crystal  system  functional  remark  result
a-GaZnO (Ga:Zn = 1:1)  O atom (bonded to 1 Ga and 2 Zn; 3.37 Å from the defect) at an O vacancy with one H 3.9 Å away (charge -1; as H on metal; the missing O was bonded to 3 Ga; the metals nearest to the vacant site are Ga at 1.3 Å, Ga at 1.5 Å, Zn at 1.8 Å, Zn at 3.2 Å and Zn at 3.3 Å)  LAK on r2SCAN geometries  such values missed their lab check; a learned potential made the glass; metals trap two of the electrons  ¹⁷O quadrupolar coupling constant C_Q 4.46 MHz
a-InZnO (In:Zn = 2:1)  O atom (bonded to 1 In and 2 Zn; 3.02 Å from the defect) at interstitial H (charge -1; as H on metal; nearest metals In at 1.8 Å, In at 2.1 Å, In at 2.4 Å, Zn at 3.0 Å and Zn at 3.1 Å)  LAK on r2SCAN geometries  such values missed their lab check; a learned potential made the glass; usually not the lowest form at this charge  ¹⁷O quadrupolar coupling constant C_Q 5.07 MHz
amorphous In-Ga-Zn oxide (In:Ga:Zn = 2:1:2)  O atom (bonded to 2 In and 1 Zn; 3.92 Å from the defect) at an O vacancy with one H 2.2 Å away (charge -1; as H on metal; the missing O was bonded to 1 In and 3 Zn; the metals nearest to the vacant site are Zn at 1.5 Å, In at 1.9 Å, Zn at 2.4 Å, Zn at 2.5 Å and Zn at 3.7 Å)  LAK on r2SCAN geometries  such values missed their lab check; a learned potential made the glass; metals trap two of the electrons, and in HSE06 such forms are almost never as stable as charge +1  ¹⁷O quadrupolar coupling constant C_Q 5.86 MHz
a-InGaO (In:Ga = 1:2)  O atom (bonded to 3 Ga; 2.58 Å from the defect) at an O vacancy holding one H (charge -1; as H on metal; the missing O was bonded to 1 In and 2 Ga; nearest metals Ga at 1.7 Å, Ga at 1.9 Å, In at 2.2 Å, In at 3.2 Å and Ga at 3.5 Å)  r2SCAN  such values missed their lab check; a learned potential made the glass; the structure isn't a minimum in HSE06; metals trap two of the electrons, and in HSE06 such forms are almost never as stable as charge +1  ¹⁷O quadrupolar coupling constant C_Q 6.72 MHz; asymmetry η$_Q$ of the quadrupole coupling tensor 0.28
a-GaZnO (Ga:Zn = 2:1)  O atom (bonded to 2 Ga and 1 Zn; 3.65 Å from the defect) at interstitial H (charge -1; as a hydroxyl; nearest metals Zn at 2.3 Å, Ga at 2.4 Å, Ga at 2.5 Å, Ga at 2.7 Å and Ga at 2.8 Å)  HSE06 on r2SCAN geometries  such values missed their lab check; a learned potential made the glass; metals trap two of the electrons; includes a lasting rearrangement of the glass  ¹⁷O quadrupolar coupling constant C_Q 5.58 MHz
a-GaZnO (Ga:Zn = 5:1)  O atom (neighbours Ga at 1.80 Å (which has 4 O), Ga at 1.86 Å (6 O), Ga at 2.33 Å (5 O); 3.69 Å from the defect) at an O vacancy (charge 0; the missing O was bonded to 3 Ga; nearest metals Ga at 1.3 Å, Ga at 1.4 Å, Ga at 3.0 Å, Ga at 3.2 Å and Ga at 3.5 Å)  r2SCAN  such values missed their lab check; a learned potential made the glass; includes a lasting rearrangement of the glass  ¹⁷O quadrupolar coupling constant C_Q 4.14 MHz; asymmetry η$_Q$ of the quadrupole coupling tensor 0.77
a-InZnO (In:Zn = 1:2)  O atom (bonded to 2 In and 2 Zn; 3.41 Å from the defect) at interstitial H (charge +1; as a hydroxyl; nearest metals Zn at 2.5 Å, Zn at 2.5 Å, Zn at 2.7 Å, Zn at 2.7 Å and In at 2.8 Å)  LAK on r2SCAN geometries  such values missed their lab check; a learned potential made the glass  ¹⁷O quadrupolar coupling constant C_Q -3.28 MHz
a-InGaO (In:Ga = 1:1)  O atom (bonded to 2 In and 1 Ga at 1.85 to 2.13 Å) (the lower in coupling of 2 such), quenched, defect-free, sample ID 8  r2SCAN  such values missed their lab check; a learned potential made the glass  ¹⁷O quadrupolar coupling constant C_Q 4.79 MHz; asymmetry η$_Q$ of the quadrupole coupling tensor 0.40
amorphous phase of In-Ga-Zn-O with 3:2:1 cation stoichiometry  O atom (bonded to 3 In and 1 Ga; 3.48 Å from the defect) at an O vacancy (charge +2; the missing O was bonded to 3 In; nearest metals In at 2.0 Å, In at 2.3 Å, In at 2.4 Å, Ga at 3.1 Å and Ga at 3.4 Å)  HSE06 on r2SCAN geometries  such values missed their lab check; a learned potential made the glass  ¹⁷O quadrupolar coupling constant C_Q -2.55 MHz
a-InGaO (In:Ga = 2:1)  O atom (bonded to 3 In and 1 Ga; 3.26 Å from the defect) at interstitial H (charge +1; as a hydroxyl; nearest metals In at 2.3 Å, In at 2.6 Å, In at 2.7 Å, In at 2.7 Å and Ga at 3.0 Å)  LAK on r2SCAN geometries  such values missed their lab check; a learned potential made the glass  ¹⁷O quadrupolar coupling constant C_Q -3.67 MHz
amorphous phase of In-Ga-Zn-O with 2:1:3 cation stoichiometry  O atom (bonded to 2 In and 2 Zn; 3.31 Å from the defect) at an O vacancy with one H 3.6 Å away (charge -1; as H on metal; the missing O was bonded to 1 In, 2 Ga and 1 Zn; the metals nearest to the vacant site are Ga at 1.3 Å, In at 1.7 Å, Zn at 2.7 Å, Ga at 3.1 Å and Zn at 3.3 Å)  HSE06 on r2SCAN geometries  such values missed their lab check; a learned potential made the glass; metals trap two of the electrons, and in HSE06 such forms are almost never as stable as charge +1; the sign means little, as η is near 1  ¹⁷O quadrupolar coupling constant C_Q -2.58 MHz
amorphous In-Zn oxide (In:Zn = 1:3)  O atom (bonded to 5 Zn at 1.96 to 2.21 Å), defect-free, quenched sample 5  HSE06 on r2SCAN geometries  such values missed their lab check; a learned potential made the glass  ¹⁷O quadrupolar coupling constant C_Q 2.12 MHz
amorphous In-Ga oxide (In:Ga = 1:5)  O atom (bonded to 4 Ga; 3.89 Å from the defect) at interstitial H (charge -1; as H on metal; nearest metals Ga at 1.6 Å, Ga at 1.7 Å, Ga at 2.7 Å, Ga at 3.1 Å and Ga at 3.1 Å)  r2SCAN  such values missed their lab check; a learned potential made the glass; usually not the lowest form at this charge; the sign means little, as η is near 1  ¹⁷O quadrupolar coupling constant C_Q -3.19 MHz; asymmetry η$_Q$ of the quadrupole coupling tensor 0.94
amorphous phase of In-Ga-Zn-O with 2:3:1 cation stoichiometry  O atom (bonded to 2 Ga and 1 Zn; 2.85 Å from the defect) at an O vacancy holding two H (charge +2; as one H on metal and a hydroxyl; the missing O was bonded to 1 In and 2 Ga; nearest metals Ga at 1.9 Å, In at 1.9 Å, Ga at 3.1 Å, Ga at 3.2 Å and Ga at 3.6 Å)  LAK on r2SCAN geometries  such values missed their lab check; a learned potential made the glass; includes a lasting rearrangement of the glass  ¹⁷O quadrupolar coupling constant C_Q 4.69 MHz
a-InGaZnO$_4$  O atom (bonded to 1 In, 1 Ga and 2 Zn; 3.51 Å from the defect) at interstitial H (charge +1; as a hydroxyl; nearest metals Zn at 2.6 Å, In at 2.6 Å, Ga at 2.6 Å, In at 2.7 Å and Zn at 2.8 Å)  HSE06 on r2SCAN geometries  such values missed their lab check; a learned potential made the glass; includes a lasting rearrangement of the glass  ¹⁷O quadrupolar coupling constant C_Q 3.29 MHz
amorphous phase of In-Ga-Zn-O with 1:4:1 cation stoichiometry  O atom (bonded to 1 In, 1 Ga and 1 Zn at 1.86 to 2.20 Å), quenched, defect-free, sample ID 3  r2SCAN  such values missed their lab check; a learned potential made the glass; the sign means little, as η is near 1  ¹⁷O quadrupolar coupling constant C_Q 5.06 MHz; asymmetry η$_Q$ of the quadrupole coupling tensor 0.96
amorphous In-Ga-Zn oxide (In:Ga:Zn = 5:1:6)  O atom (bonded to 2 In and 2 Zn; to 1 In and 2 Zn without the defect; 3.12 Å from the defect) at an O vacancy with one H 2.7 Å away (charge -1; as H on metal; the missing O was bonded to 1 In, 1 Ga and 1 Zn; the metals nearest to the vacant site are Ga at 1.6 Å, Zn at 1.7 Å, In at 2.3 Å, Zn at 3.2 Å and Zn at 3.7 Å)  LAK on r2SCAN geometries  such values missed their lab check; a learned potential made the glass; it may ionize in a larger cell; metals trap two of the electrons, and in HSE06 such forms are almost never as stable as charge +1  ¹⁷O quadrupolar coupling constant C_Q 2.70 MHz
a-GaZnO (Ga:Zn = 1:2)  O atom (bonded to 1 Ga and 3 Zn; 3.80 Å from the defect) at an O vacancy (charge +2; the missing O was bonded to 1 Ga and 3 Zn; nearest metals Zn at 2.3 Å, Zn at 2.4 Å, Zn at 2.7 Å, Ga at 3.0 Å and Ga at 3.5 Å)  HSE06 on r2SCAN geometries  such values missed their lab check; a learned potential made the glass  ¹⁷O quadrupolar coupling constant C_Q 2.03 MHz
a-InZnO (In:Zn = 5:1)  O atom (bonded to 2 In and 2 Zn; 3.10 Å from the defect) at an O vacancy holding two H (charge 0; as two H on metals; the missing O was bonded to 2 In and 1 Zn; nearest metals Zn at 2.0 Å, In at 2.2 Å, In at 2.5 Å, Zn at 2.7 Å and In at 3.5 Å)  HSE06 on r2SCAN geometries  such values missed their lab check; a learned potential made the glass; includes a lasting rearrangement of the glass  ¹⁷O quadrupolar coupling constant C_Q -3.98 MHz
amorphous phase of In-Ga-Zn-O with 3:1:1 cation stoichiometry  O atom (bonded to 4 In; 3.49 Å from the defect) at an O vacancy (charge +2; the missing O was bonded to 2 In and 2 Zn; nearest metals Zn at 2.2 Å, In at 2.5 Å, Zn at 2.6 Å, In at 2.7 Å and Zn at 3.6 Å)  r2SCAN  such values missed their lab check; a learned potential made the glass  ¹⁷O quadrupolar coupling constant C_Q 3.52 MHz; asymmetry η$_Q$ of the quadrupole coupling tensor 0.72
a-InZnO (In:Zn = 1:5)  O atom (bonded to 1 In and 3 Zn; 2.97 Å from the defect) at an O vacancy (charge 0; the missing O was bonded to 4 Zn; nearest metals Zn at 1.6 Å, Zn at 1.7 Å, Zn at 1.8 Å, Zn at 2.0 Å and Zn at 3.4 Å)  LAK on r2SCAN geometries  such values missed their lab check; a learned potential made the glass  ¹⁷O quadrupolar coupling constant C_Q 2.78 MHz
a-Ga$_2$O$_3$  O atom (bonded to 3 Ga at 1.85 to 1.99 Å), quenched, defect-free, sample ID 7  HSE06 on r2SCAN geometries  such values missed their lab check; a learned potential made the glass  ¹⁷O quadrupolar coupling constant C_Q 5.25 MHz